compound  space group  functional  result
Ti₃Nb₂Sn  Cmmm  DFT (r2SCAN)  states at Fermi level with spin-orbit coupling 1.06 per eV per atom
Mg3IrIn3Ge2  P-62m  DFT (r2SCAN)  states at Fermi level with spin-orbit coupling 0.35 per eV per atom
SrIrPdGaSn  P4/nmm  DFT (r2SCAN)  states at Fermi level with spin-orbit coupling 0.49 per eV per atom
Ba₂Ga₅Sn₃  P-4m2  DFT (r2SCAN)  states at Fermi level with spin-orbit coupling 0.29 per eV per atom
HfNb2In  Imm2  DFT (r2SCAN)  states at Fermi level with spin-orbit coupling 1.03 per eV per atom
Mg₄PtAu  R-3m  DFT (r2SCAN)  states at Fermi level with spin-orbit coupling 0.32 per eV per atom
LaAuZnIn  F-43m  DFT (r2SCAN)  states at Fermi level with spin-orbit coupling 0.41 per eV per atom
NiIr₃  P-6m2  DFT (r2SCAN)  states at Fermi level with spin-orbit coupling 1.08 per eV per atom; cohesive energy with spin-orbit coupling 5.87 eV/atom